Simulation summary

According to r2SCAN on r2SCAN+rVV10 geometries, a surface Ru atom (bonded to 9 Ru, and to Hf of the adsorbate; level with the adsorbate-free surface's top heavy atom) beside reacted HfCp2Me2 (split into C11H13Hf (on Ru) and CH3 (on Ru)) on bare Ru(0001) (coverage 0.99 per nm²) (remark: other products may be lower) has a Bader charge of Ru (ground state) of -0.25 e and a Bader charge of Ru (with the core hole, counting its charge) of -0.51 e.

At the r2SCAN on r2SCAN+rVV10 geometries level, a surface Ru atom (bonded to 6 Al and 4 Ru, and to Cl of the adsorbate; 0.1 Å above the adsorbate-free surface's top heavy atom; one of 2 alike) beside reacted SiCl2 (split into ClSi (on Al and Ru) and Cl (on Al and Ru)) on pristine RuAl(110) (coverage 1.00 per nm²) (remark: other products may be lower) shows a Bader charge of Ru (ground state) of -1.54 e and a Bader charge of Ru (with the core hole, counting its charge) of -1.40 e.